reaction MoHCp2* → MoCp2* + H* on Si-terminated tetragonal MoSi2(112) / rev-vdW-DF2 / Mo-H distance in the transition state (breaking bond): 2.54 Å / magnitude of the transition state's imaginary frequency (rigid slab): 230 cm-1 / net Bader charge on the adsorbate in the transition state: -0.95 e / zero-point correction to the forward barrier: -0.08 eV
MoHO$_{2}$F* → MoO$_{2}$F* + H* on Mo(110) / rev-vdW-DF2 / Mo-H distance in the transition state (breaking bond): 2.83 Å / magnitude of the transition state's imaginary frequency (rigid slab): 627 cm-1 / net Bader charge on the adsorbate in the transition state: -2.15 e / zero-point correction to the forward barrier: -0.05 eV